Computed values

Calculations on tetragonal IrRu<sub>8</sub> in I4/mmm with DFT (PBEsol) yield a min. optical phonon freq. at Γ (imag. as negative) of 142.8 1/cm.

Calculations on rhombohedral Cu<sub>2</sub>NiSn<sub>4</sub> in R-3m with MACE-MPA-0 (machine-learned potential) yield a min. optical phonon freq. at Γ (imag. as negative) of 58.84 1/cm.

With rVV10, we obtain for monoclinic C<sub>2</sub>N<sub>4</sub>O<sub>4</sub>S<sub>3</sub> in C2/c a min. optical phonon freq. at Γ (imag. as negative) of 40.01 1/cm.

Calculations on monoclinic CaCo<sub>6</sub>Hf<sub>4</sub>Mg<sub>3</sub> in Pm with PET-OMat-S (machine-learned potential) yield a min. optical phonon freq. at Γ (imag. as negative) of 54.94 1/cm.

With DFT (r2SCAN), we obtain for α-magnesium pyrovanadate a min. optical phonon freq. at Γ (imag. as negative) of 118.3 1/cm.

Calculations on monoclinic Lu<sub>2</sub>NiO<sub>6</sub>Zn in C2/m with PET-OMat-S (machine-learned potential) yield a min. optical phonon freq. at Γ (imag. as negative) of -74.86 1/cm.

With DFT (PBEsol), we obtain for monoclinic CrNb<sub>10</sub> in C2/m a min. optical phonon freq. at Γ (imag. as negative) of 114.6 1/cm.

Calculations on tetragonal LiMoZr<sub>2</sub> in P4/mmm with PET-OMat-S (machine-learned potential) yield a min. optical phonon freq. at Γ (imag. as negative) of 79.86 1/cm.

Calculations on monoclinic BaS<sub>4</sub>Ti in C2/c with MACE-MPA-0 (machine-learned potential) yield a min. optical phonon freq. at Γ (imag. as negative) of 44.01 1/cm.

With PET-MAD-S 1.6 (machine-learned potential), we obtain for rhombohedral InS<sub>2</sub>Y in R-3m a min. optical phonon freq. at Γ (imag. as negative) of 47.53 1/cm.

With PET-OMat-S (machine-learned potential), we obtain for orthorhombic PdTaTiV<sub>5</sub> in Immm a min. optical phonon freq. at Γ (imag. as negative) of 123.6 1/cm.

Calculations on WTeO6 in P6/mmm with PET-OMat-S (machine-learned potential) yield a min. optical phonon freq. at Γ (imag. as negative) of -101.1 1/cm.

With MACE-MPA-0 (machine-learned potential), we obtain for orthorhombic YFO (YFeO<sub>3</sub>) in Imma a min. optical phonon freq. at Γ (imag. as negative) of -68.22 1/cm.

Calculations on rhombohedral Mn<sub>6</sub>STe<sub>5</sub> in R32 with SevenNet-0 (machine-learned potential) (remark: not the ground state) yield a min. optical phonon freq. at Γ (imag. as negative) of 46.34 1/cm.

Calculations on monoclinic AlInN<sub>4</sub>Y<sub>2</sub> in C2/m with PET-OMat-S+D3(BJ) (machine-learned potential) yield a min. optical phonon freq. at Γ (imag. as negative) of 109.0 1/cm.

Calculations on monoclinic bismuth orthoniobate (BiNbO<sub>4</sub>) in P2/c with SevenNet-0 (machine-learned potential) yield a min. optical phonon freq. at Γ (imag. as negative) of 47.32 1/cm.

With MACE-MPA-0 (machine-learned potential), we obtain for Cu5Ge in C2/m a min. optical phonon freq. at Γ (imag. as negative) of 110.5 1/cm.

With MACE-MPA-0 (machine-learned potential), we obtain for tetragonal Al<sub>4</sub>Cu<sub>3</sub>Ru in P4/mmm a min. optical phonon freq. at Γ (imag. as negative) of 42.96 1/cm.

With PET-OMat-S (machine-learned potential), we obtain for Pd3Ni3Ag2AuSn6 in R3 a min. optical phonon freq. at Γ (imag. as negative) of 42.65 1/cm.

Calculations on GeTi₄C₄Sn in I4̄ with MACE-MPA-0 (machine-learned potential) yield a min. optical phonon freq. at Γ (imag. as negative) of 76.09 1/cm.

Calculations on Ce2MnIr4As3 in P-4m2 with MACE-MPA-0 (machine-learned potential) (remark: not the ground state) yield a min. optical phonon freq. at Γ (imag. as negative) of 45.59 1/cm.

With hybrid DFT (HSE06), we obtain for orthorhombic GaLa<sub>2</sub>Te in Cmcm a min. optical phonon freq. at Γ (imag. as negative) of 41.72 1/cm.

Calculations on tetragonal Co<sub>2</sub>MnNi<sub>9</sub> in P4/mmm with DFT (PBEsol) yield a min. optical phonon freq. at Γ (imag. as negative) of 115.4 1/cm.

Calculations on cubic Br<sub>6</sub>GaY in Fm-3m with SevenNet-0 (machine-learned potential) yield a min. optical phonon freq. at Γ (imag. as negative) of -26.16 1/cm.

With PET-OMAD-S (machine-learned potential), we obtain for tetragonal AlMgSbTe<sub>4</sub> in I-4 a min. optical phonon freq. at Γ (imag. as negative) of 37.99 1/cm.

With DFT (r2SCAN), we obtain for cubic GaHgIr<sub>2</sub> in Fm-3m a min. optical phonon freq. at Γ (imag. as negative) of 102.1 1/cm.

With PET-OMAD-S (machine-learned potential), we obtain for trigonal As<sub>3</sub>B<sub>2</sub>In<sub>4</sub>P<sub>3</sub> in P3m1 a min. optical phonon freq. at Γ (imag. as negative) of 19.13 1/cm.

Calculations on monoclinic AgCl<sub>3</sub>K in C2/c with PET-OMat-S (machine-learned potential) (remark: doubtful: it relaxed to a cell whose proportions differ from the given one's by over 8%) yield a min. optical phonon freq. at Γ (imag. as negative) of 41.44 1/cm.

With MACE-MPA-0 (machine-learned potential), we obtain for tetragonal MgSn<sub>4</sub>Te<sub>5</sub> in I4/m a min. optical phonon freq. at Γ (imag. as negative) of -37.85 1/cm.

With PET-OMat-S (machine-learned potential), we obtain for VNi4S4 in I-42m a min. optical phonon freq. at Γ (imag. as negative) of 73.56 1/cm.

With MACE-MPA-0 (machine-learned potential), we obtain for Ti5C6 in Cmmm a min. optical phonon freq. at Γ (imag. as negative) of -117.6 1/cm.

With DFT (PBEsol), we obtain for SnSi5C6 in P-4m2 a min. optical phonon freq. at Γ (imag. as negative) of 127.0 1/cm.